Compound, Case, Method, Remark, Result
"H-covered Si(001)-2×1, strained by +3.0% in its plane", "reaction Si2H6(g) + H* → SiH3* + SiH4(g) (exchange with a surface group; the molecule's Si atom gives one of its own H atoms to the leaving group, and takes the surface's) at a surface Si atom, 2.51 nm² cell", HSE06-D3(BJ)//r2SCAN+rVV10, not checked against measurements, "activation barrier (from the adsorbed state) 1.86 eV; transition-state energy (relative to the separated reactants) 1.30 eV; reverse barrier (from the adsorbed products) 2.01 eV; overall barrier (largest rise from any state to a later one, desorption included) 1.86 eV"
(101) surface of α-cristobalite SiO2 with a single-silanol density of 4.9 nm⁻², "etch step (*CH2)SiF2(CH3) + H2O(g) → *CH3 + SiF2(CH3)(OH)(g) (H2O breaking the last Si-C back bond), computational cell spanning 1.63 nm² in the surface plane", HSE06-D3(BJ)//r2SCAN+rVV10, r2SCAN+rVV10 missed its lab check on barriers, activation barrier (from the adsorbed state) 2.37 eV; transition-state energy (relative to the separated reactants) 1.67 eV; reverse barrier (from the adsorbed products) 2.70 eV
otherwise H-covered Ge/Si(001)-(2×1) with 1 ML Ge, "reaction B2H6(g) → BH3* + BH3(g) (dissociative adsorption) at the two atoms of one dimer (bare Ge and bare Ge), cell cross-section 2.36 nm² parallel to the surface", r2SCAN+rVV10, this method missed its lab check on barriers; the products lie above the transition state; the saddle covers only part of the step, "activation barrier (from the adsorbed state) 0.44 eV; transition-state energy (relative to the separated reactants) 0.10 eV; overall barrier (largest rise from any state to a later one, desorption included) 0.86 eV"
clean (110) facet of W, "reaction SiMe3(NMe2) → C5H14NSi* + H* (by C-H scission; SiMe3(NMe2) = (dimethylamino)trimethylsilane), cell footprint 1.13 nm²", optB88-vdW//r2SCAN+rVV10, r2SCAN+rVV10 missed its lab check on barriers, activation barrier (from the adsorbed state) 0.43 eV; transition-state energy (relative to the separated reactants) -0.70 eV
amorphous InGaZnO4 with a surface OH concentration of 6.9 per nm², "reaction O-H* + TiCl4 → O-TiCl3* + HCl (first ligand exchange), cell cross-section 1.16 nm² parallel to the surface", rev-vdW-DF2//r2SCAN+rVV10, r2SCAN+rVV10 missed its lab check on barriers; a barrierless path may exist; one patch of a glass that a learned potential made; other bonds change too, "activation barrier (from the start of the path) 1.06 eV; transition-state energy (relative to the separated reactants) -0.72 eV; reverse barrier (from the adsorbed products) 0.35 eV; overall barrier (largest rise from any state to a later one, desorption included) 1.06 eV"
unpassivated Cu(111) surface, "reaction MoCl5 → MoCl4* + Cl* (dissociative adsorption), cell cross-section 0.88 nm² parallel to the surface", r2SCAN+rVV10, this method missed its lab check on barriers, activation barrier (from the adsorbed state) 0.26 eV; transition-state energy (relative to the separated reactants) -3.57 eV; reverse barrier 0.57 eV
"AlN(0001), with NH2 on three in four of the top Al atoms and NH3 on the rest", "reaction N-H* + Mo(cht)(CO)3 → N-Mo(CO)3(cht·H)* (Mo(cht)(CO)3 = tricarbonyl(cycloheptatriene)molybdenum), 1.00 nm² cell", optB88-vdW//r2SCAN+rVV10, r2SCAN+rVV10 missed its lab check on barriers; the polar slab has an unscreened field, activation barrier (from the adsorbed state) 2.59 eV; transition-state energy (relative to the separated reactants) 1.76 eV
hydroxylated monoclinic HfO2(001) with 7.6×10¹⁴ cm⁻² bridging OH groups, "reaction O-H* + ZrCp(NMe2)3 → O-Zr(C5H5)(NMe2)2* + HNMe2 (first ligand exchange), cell cross-section 1.06 nm² parallel to the surface", r2SCAN+rVV10, this method missed its lab check on barriers; a lower path may exist; crowded by its periodic images, activation barrier (from the adsorbed state) 0.22 eV; transition-state energy (relative to the separated reactants) -1.19 eV; reverse barrier (from the adsorbed products) 0.53 eV
otherwise Cl-covered Ge(001)-2×1, "reaction SiH3CH3(g) → SiH2CH3* + H* (dissociative adsorption) at the two atoms of one dimer (bare Ge and bare Ge), 2.56 nm² cell", HSE06-D3(BJ)//r2SCAN+rVV10 with a ωB97M-V cluster correction, r2SCAN+rVV10 missed its lab check on barriers, activation barrier (from the adsorbed state) 0.97 eV; transition-state energy (relative to the separated reactants) -0.03 eV; reverse barrier 1.85 eV
amorphous TiSi2O6, "reaction Ti-O + H2O → Ti-OH + H-O of one molecule with one Ti-O bond, at one 1.8 Å bond picked as typical, with the attacked Ti bonded to 5 O, and the leaving O to 1 Si and 1 Ti at an angle of 123° to the bond", PBE0-D3(BJ) on r2SCAN+rVV10 geometries, "barely checked against measurements; a learned potential made the glass; other bonds change too; probably about 0.2 eV too low, to judge by coupled cluster on molecules; the search is unsure in glasses with a metal; includes the molecule's move from another atom, where it may react more easily; the attacked bond doesn't fully break; a higher saddle may lie on the way", activation barrier (from the molecule's lowest state beside the bond) 1.22 eV
clean (110) facet of Mo, "reaction SiMe2(NMe2)2 → SiMe2(NMe2)* + NMe2* (SiMe2(NMe2)2 = bis(dimethylamino)dimethylsilane), cell footprint 1.12 nm²", optB88-vdW//r2SCAN+rVV10, r2SCAN+rVV10 missed its lab check on barriers; crowded by its periodic images, activation barrier (from the adsorbed state) 0.09 eV; transition-state energy (relative to the separated reactants) -1.37 eV
clean Si–Co–Si-terminated CoSi2(111), "etch step NF3(g) → F (on 1 Si) + NF2 (near the surface, with no covalent bond to it) (NF3 breaking its N-F bond), simulation cell with a 1.10 nm² cross-section parallel to the surface", r2SCAN+rVV10, not checked against measurements; the path was followed in a higher electronic state, activation barrier (from the adsorbed state) 0.28 eV; transition-state energy (relative to the separated reactants) 0.12 eV; reverse barrier 2.62 eV; overall barrier (largest rise from any state to a later one) 0.28 eV